Calculated properties

Mg3La4Co2 (P2/m), (110) surface, 6.6 Å film by HSE06 → electronic DOS in a window of about ±0.2 eV centered on the Fermi energy 0.713 states/eV per atom
Ge1 I6 Mn2, neutral Mn-on-Ge antisite in a sheet, 36-atom supercell, referenced to the pure elements by r2SCAN+rVV10 (remark: not the ground state; doubtful: it includes the strain energy of another functional's geometry) → formation energy E_f -1.56 eV